Simulation summary

Task: estimate the DFT-PBEsol result for Sr₂GeO₂Te₂ in C2/m.
Answer: formation energy from the elements -1.68 eV atom⁻¹

Task: estimate the DFT-PBEsol result for double perovskite La₂NiPtO₆ (ferromagnetic).
Answer: formation energy from the elements -2.19 eV atom⁻¹

Task: estimate the SevenNet-0+D3(BJ) (machine-learned potential) result for MgHg₄S₅ in P6₃mc.
Answer: formation energy from the elements -0.45 eV atom⁻¹

Task: estimate the DFT-PBEsol result for ScZrBi in P4/nmm.
Answer: formation energy from the elements -0.56 eV atom⁻¹